Simulation summary

a-InGaZnO₄ (cooling rate 270 K/ps), O atom (bonded to 3 In and 1 Zn; 3.08 Å from the defect) at an O vacancy holding one H (charge +1; as H on metal; the missing O was bonded to 1 In and 2 Zn; nearest metals Zn at 1.8 Å, In at 2.2 Å, Zn at 2.3 Å, In at 2.8 Å and Ga at 3.1 Å)
functional: r²SCAN
remark: such values missed their lab check; a learned potential made the glass; includes a lasting rearrangement of the glass; the sign means little, as η is near 1
quadrupole coupling C_Q of ¹⁷O: -1.97 MHz
field-gradient asymmetry η: 0.90